| Formula | Symmetry | System | Functional | Result |
|---|---|---|---|---|
| ordered GaSe$_{0.5}$S$_{0.5}$ | #10 | - | PBEsol | reciprocal of the direction-averaged inverse hole effective mass 0.564 m_0; G$_{H}$ 25.10 GPa; Young's modulus (Voigt–Reuss–Hill average) 59.78 GPa; ν (Hill average) 0.191; longitudinal wave speed c$_{L}$ in a polycrystal 3.660 km/s |
| BaMgAsO$_{4}$F | #15 | - | PBEsol | effective mass of electrons 0.47 m_0 |
| TaRuCoAl$_{9}$ | #146 | - | PBEsol | magnetic moment 0.1 μB/atom |
| BaNbN$_{2}$O$_{8}$ | #164 | - | PBEsol | E$_{form}$ -1.2 eV atom⁻¹ |
| InYAl$_{2}$N$_{4}$ | #156 | -1.5% biaxial strain parallel to (0001) | PET-OMat-S (machine-learned potential) | atomic volume 14 Å³/atom |
| C16H4F6P2Se2 | P-1 | at 6 GPa | rVV10 | atomic volume 10 Å³/atom |
| TiMo$_{2}$S$_{4}$Te$_{2}$ | #156 | - | LDA | DOS near E$_{F}$ (about ±0.2 eV) 0.388 states/eV per atom |
| NbCo4Ti5 | P4/mmm | - | PBEsol | magnetic moment 0.2 μB/atom |